Ta₄GaC₂S (P6̄m2) by DFT-r2SCAN => imaginary part of the interband dielectric function at 0.5 eV 55, imaginary part of the interband dielectric function at 0.75 eV 68, imaginary part of the interband dielectric function at 1 eV 47, imaginary part of the interband dielectric function at 1.25 eV 38, imaginary part of the interband dielectric function at 1.5 eV 25, imaginary part of the interband dielectric function at 2 eV 16
KCuHF₆ (P1) by r²SCAN shifted to the HSE06 gap => direct absorption edge (α = 1 μm⁻¹) 2.86 eV, computed absorption onset energy minus bandgap 0.09 eV, direct absorption edge (α = 10 μm⁻¹) 3.19 eV, absorption coefficient at 589 nm from direct transitions 0.00 per μm, photovoltaic efficiency limit of a 0.5 μm film from direct optical transitions 5.9 %